DFT results

formula  space group  method  result
ZrMnP  #62  PBEsol  ħω_p (majority spin) 1.2 eV; density of states at the Fermi energy in the majority spin channel 0.22 per eV per atom; majority-spin electron–phonon coupling constant λ 0.34; λ_tr (majority spin) 0.33; ħω_p (minority spin) 1.6 eV; density of states at the Fermi energy in the minority spin channel 0.26 per eV per atom
ScRuGa3  #221  r2SCAN  plasma energy ħω_p 3.6 eV; RMS Fermi speed 0.57 ×10⁶ m/s; density of states at the Fermi level for both spins 0.25 per eV per atom; electron–phonon coupling constant λ 0.31; electron-phonon coupling parameter for transport 0.32; median phonon energy weighted by α_tr²F(ω)/ω 15 meV